{"formula": "gallium phosphide (GaP)", "sg": "No. 216", "case": "Zr substituting for Ga at the (111) coherent twin boundary, rotation twin, q = +1", "xc": "HSE06 on r2SCAN geometries (VASP)", "remark": "not checked against measurements; uncertain by about 0.005 eV from the potential step across the fault", "dopant segregation energy at the site closest to the fault plane, taken from the side of the polar fault with the lower dopant energy, negative values meaning segregation is favored [eV]": -0.063, "minimum segregation energy over sites near the planar fault, for the side of the polar fault on which the defect has the lower energy, negative if bound to the fault [eV]": -0.073}
{"formula": "aluminum (Al)", "sg": "No. 225", "case": "Al-site Si at the (111) ISF", "xc": "PBEsol on rescaled r2SCAN geometries (VASP)", "remark": "not checked against measurements", "ΔE_seg (site adjacent to the fault plane, nearest position, negative = segregation favored) [eV]": -0.036}
{"formula": "aluminum nitride (AlN)", "sg": "No. 186", "case": "arsenic on the aluminum site at the (101̄0) inversion domain boundary (IDB*), charge state 0", "xc": "HSE06 on r2SCAN geometries", "remark": "not checked against measurements", "ΔE_seg (site adjacent to the fault plane, nearest position, negative = segregation favored) [eV]": -0.149}
{"formula": "silicon carbide (SiC)", "sg": "No. 216", "case": "Pb_Si at the ESF on the (111) plane, charge state 0", "xc": "HSE06 on r2SCAN geometries", "remark": "not checked against measurements", "ΔE_seg (site adjacent to the fault plane, nearest position, negative = segregation favored) [eV]": 0.051, "minimum segregation energy among sites near the fault, negative if attractive [eV]": -0.045}
{"formula": "gold (Au)", "sg": "No. 225", "case": "substitutional Ir on the Au site at the maximum of the generalized stacking fault energy (GSFE) curve for 1/6[112̄] slip on the (111) plane", "xc": "RPBE on r2SCAN geometries", "remark": "not checked against measurements", "ΔE_seg (site adjacent to the fault plane, nearest position, negative = segregation favored) [eV]": 0.103, "minimum segregation energy among sites near the fault, negative if attractive [eV]": 0.007}
{"formula": "gallium nitride (GaN)", "sg": "No. 186", "case": "manganese on the gallium site at the (101̄0) inversion domain boundary (IDB*), charge state -1", "xc": "HSE06 on r2SCAN geometries", "remark": "not checked against measurements", "ΔE_seg (site adjacent to the fault plane, nearest position, negative = segregation favored) [eV]": -0.077}
{"formula": "Al3Sc", "sg": "Pm-3m", "case": "Cr on Sc's site at the superlattice intrinsic stacking fault on (111), with a shift of 1/3[-1-12]", "xc": "r2SCAN", "remark": "not checked against measurements; the reference site may not be converged", "ΔE_seg (site adjacent to the fault plane, nearest position, negative = segregation favored) [eV]": -0.188, "change in fault energy per 1% of sites, estimated for a dilute random solid solution [mJ/m²]": -2.6}
{"formula": "copper (Cu)", "sg": "No. 225", "case": "P substituting for Cu at the (111) coherent twin boundary", "xc": "PBEsol on r2SCAN geometries", "remark": "not checked against measurements", "ΔE_seg (site adjacent to the fault plane, nearest position, negative = segregation favored) [eV]": -0.081}
{"formula": "ZnO", "sg": "P63mc", "case": "interstitial Li at the I2 stacking fault on (0001), charge +1", "xc": "HSE06 on r2SCAN geometries", "remark": "not checked against measurements", "minimum segregation energy over sites in the planar fault, for the side of the polar fault on which the defect has the lower energy, negative if bound to the fault [eV]": -0.274}
{"formula": "cadmium telluride (CdTe)", "sg": "No. 216", "case": "Cd-site Hg at the (111) ISF, charge state 0", "xc": "r2SCAN", "remark": "not checked against measurements", "ΔE_seg (site adjacent to the fault plane, nearest position, negative = segregation favored) [eV]": 0.005, "minimum segregation energy among sites near the fault, negative if attractive [eV]": 0.002, "change in fault energy per 1% of sites, estimated for a dilute random solid solution [mJ/m²]": 0.1}
{"formula": "ruthenium (Ru)", "sg": "No. 225", "case": "Ru-site Sb at the (111) ISF", "xc": "PBEsol on rescaled r2SCAN geometries (VASP)", "remark": "not checked against measurements; the reference site may not be converged", "ΔE_seg (site adjacent to the fault plane, nearest position, negative = segregation favored) [eV]": 0.762, "minimum segregation energy among sites near the fault, negative if attractive [eV]": -0.053}
{"formula": "rhodium (Rh)", "sg": "No. 225", "case": "Rh-site Cd at the (111) ISF", "xc": "r2SCAN", "remark": "not checked against measurements", "ΔE_seg (site adjacent to the fault plane, nearest position, negative = segregation favored) [eV]": -0.148}
{"formula": "W", "sg": "Im-3m", "case": "Li on W's site at the coherent twin boundary on (112)", "xc": "r2SCAN", "remark": "not checked against measurements; the reference site may not be converged", "ΔE_seg (site adjacent to the fault plane, nearest position, negative = segregation favored) [eV]": 0.190, "minimum segregation energy among sites near the fault, negative if attractive [eV]": -0.282}
{"formula": "zinc telluride (ZnTe)", "sg": "No. 216", "case": "Br substituting for Te at the (111) coherent twin boundary, rotation twin, q = +1", "xc": "PBEsol on r2SCAN geometries", "remark": "not checked against measurements", "dopant segregation energy at the site closest to the fault plane, taken from the side of the polar fault with the lower dopant energy, negative values meaning segregation is favored [eV]": -0.011}
{"formula": "Mo", "sg": "Im-3m", "case": "Sn on Mo's site at the top of the slip by 1/2[1-11] on (110)", "xc": "RPBE on r2SCAN geometries", "remark": "not checked against measurements", "ΔE_seg (site adjacent to the fault plane, nearest position, negative = segregation favored) [eV]": -0.673}
{"formula": "C in place of one Ni atom 1.4 Å below the Al-terminated NiAl(100) surface", "case": "C relaxes off the site", "xc": "BEEF-vdW on rescaled rev-vdW-DF2 geometries", "remark": "the same calculation in rev-vdW-DF2 missed its lab check on pure metals; reference state: run without spin, though it may be magnetic", "E_seg (vs. equivalent site 4.3 Å deep, negative when this site is preferred) [eV]": -2.56}
{"formula": "I in place of one Si atom 0.6 Å below the Ni-terminated δ-Ni2Si(100) surface", "case": "axes b < a < c, I relaxes off the site", "xc": "r2SCAN+rVV10 on rescaled rev-vdW-DF2 geometries", "remark": "the same calculation in rev-vdW-DF2 missed its lab check on pure metals; reference state: a host atom moved far off its site", "E_seg (vs. equivalent site 3.5 Å deep, negative when this site is preferred) [eV]": -4.32}
{"formula": "silicon (Si)", "sg": "No. 194", "case": "Ti-on-Si substitutional defect at the (0001)-plane I3 (T2) SF, charge state 0", "xc": "r2SCAN (VASP)", "remark": "not checked against measurements", "ΔE_seg (site adjacent to the fault plane, nearest position, negative = segregation favored) [eV]": 0.087, "minimum segregation energy among sites near the fault, negative if attractive [eV]": 0.069, "change in fault energy per 1% of sites, estimated for a dilute random solid solution [mJ/m²]": 6.2}
{"formula": "Br in place of one Si atom in the top plane of the Si-terminated MnP-type RhSi(011) surface", "case": "cell edges b₀ < a₀ < c₀", "xc": "RPBE on rescaled rev-vdW-DF2 geometries", "remark": "the same calculation in rev-vdW-DF2 missed its lab check on pure metals; reference state: a whole plane shifted sideways, so it may depend on the slab's size", "E_seg (vs. equivalent site 4.2 Å deep, negative when this site is preferred) [eV]": -2.99}
{"formula": "gallium arsenide (GaAs)", "sg": "No. 216", "case": "titanium on a gallium site at an antiphase domain boundary lying on (110), after shear displacement parallel to the boundary plane, starting from the ideal structure, defect charge q = +1", "xc": "PBEsol on rescaled r2SCAN geometries (VASP)", "remark": "not checked against measurements", "ΔE_seg (site adjacent to the fault plane, nearest position, negative = segregation favored) [eV]": 0.629, "minimum segregation energy among sites near the fault, negative if attractive [eV]": -0.030}
{"formula": "ruthenium aluminide (RuAl)", "sg": "No. 221", "case": "silicon on a ruthenium site at an antiphase domain boundary lying on (110), displacement vector 1/2[11̄1], after lateral displacement from the ideal structure", "xc": "PBEsol on r2SCAN geometries", "remark": "not checked against measurements; the reference site may not be converged", "ΔE_seg (site adjacent to the fault plane, nearest position, negative = segregation favored) [eV]": -0.206}
{"formula": "rhodium aluminide (RhAl)", "sg": "No. 221", "case": "Al vacancy at the antiphase boundary on (110), displacement vector 1/2[11̄1], after lateral displacement from the ideal structure", "xc": "RPBE on r2SCAN geometries", "remark": "not checked against measurements; the reference site may not be converged", "ΔE_seg (site adjacent to the fault plane, nearest position, negative = segregation favored) [eV]": 1.086, "minimum segregation energy among sites near the fault, negative if attractive [eV]": 0.455}
{"formula": "cadmium sulfide (CdS)", "sg": "No. 186", "case": "Sb replacing S at the I_2 fault, (0001) plane,, charge state -1", "xc": "HSE06 on r2SCAN geometries", "remark": "not checked against measurements", "dopant segregation energy at the site closest to the fault plane, taken from the side of the polar fault with the lower dopant energy, negative values meaning segregation is favored [eV]": 0.004, "minimum segregation energy over sites near the planar fault, for the side of the polar fault on which the defect has the lower energy, negative if bound to the fault [eV]": -0.015}
{"formula": "molybdenum disilicide (MoSi₂)", "sg": "No. 139", "case": "Ni substituting for Mo at the (110) stacking fault, one half-crystal displaced by 1/4[11̄1] relative to the other", "xc": "r2SCAN", "remark": "not checked against measurements", "ΔE_seg (site adjacent to the fault plane, nearest position, negative = segregation favored) [eV]": 0.545, "minimum segregation energy among sites near the fault, negative if attractive [eV]": -0.191}
{"formula": "single O-for-Ta substitution 0.9 Å deep in the N-terminated ε-TaN(101̄1) slab", "case": "oxygen relaxes away from the ideal site", "xc": "BEEF-vdW on rescaled rev-vdW-DF2 geometries", "remark": "the same calculation in rev-vdW-DF2 missed its lab check on pure metals; a host atom moved far off its site; metastable, as the impurity lies over 1 eV lower away from the site; reference state: metastable, as the impurity lies over 1 eV lower away from the site", "E_seg (vs. equivalent site 3.3 Å deep, negative when this site is preferred) [eV]": -1.95}
{"formula": "germanium (Ge)", "sg": "No. 227", "case": "Ge-site Te at the (111) ISF, charge state 0", "xc": "HSE06 on r2SCAN geometries (VASP)", "remark": "not checked against measurements; the reference site may not be converged; the charge may not stay on the guest; a lower structure may be missing", "ΔE_seg (site adjacent to the fault plane, nearest position, negative = segregation favored) [eV]": -0.390}
{"formula": "Re", "sg": "P63/mmc", "case": "Sn on Re's site at the I2 stacking fault on (0001)", "xc": "PBEsol on r2SCAN geometries", "remark": "not checked against measurements; the reference site may not be converged", "ΔE_seg (site adjacent to the fault plane, nearest position, negative = segregation favored) [eV]": -0.030, "minimum segregation energy among sites near the fault, negative if attractive [eV]": -0.086}
{"formula": "Ir", "sg": "Fm-3m", "case": "La on Ir's site at the top of the slip by 1/6[11-2] on (111)", "xc": "r2SCAN", "remark": "not checked against measurements", "ΔE_seg (site adjacent to the fault plane, nearest position, negative = segregation favored) [eV]": -0.801, "change in fault energy per 1% of sites, estimated for a dilute random solid solution [mJ/m²]": -47.6}
{"formula": "platinum (Pt)", "sg": "No. 225", "case": "Mg substituting for Pt at the (111) coherent twin boundary", "xc": "PBEsol on r2SCAN geometries", "remark": "not checked against measurements", "ΔE_seg (site adjacent to the fault plane, nearest position, negative = segregation favored) [eV]": 0.005, "minimum segregation energy among sites near the fault, negative if attractive [eV]": -0.050}
{"formula": "tantalum (Ta)", "sg": "No. 229", "case": "substitutional Mn on the Ta site at the maximum of the generalized stacking fault energy (GSFE) curve for 1/2[11̄1] slip on the (110) plane", "xc": "RPBE on r2SCAN geometries", "remark": "not checked against measurements; this method finds another magnetic state", "ΔE_seg (site adjacent to the fault plane, nearest position, negative = segregation favored) [eV]": -0.024}
{"formula": "indium arsenide (InAs)", "sg": "No. 216", "case": "bismuth on an arsenic site at an antiphase domain boundary lying on (110), after shear displacement parallel to the boundary plane, starting from the ideal structure, defect charge q = 0", "xc": "r2SCAN", "remark": "not checked against measurements; the reference site may not be converged", "ΔE_seg (site adjacent to the fault plane, nearest position, negative = segregation favored) [eV]": -0.272}
{"formula": "InP", "sg": "F-43m", "case": "As on In's site at the intrinsic stacking fault on (111), charge 0", "xc": "HSE06 on r2SCAN geometries (VASP)", "remark": "not checked against measurements", "ΔE_seg (site adjacent to the fault plane, nearest position, negative = segregation favored) [eV]": -0.066}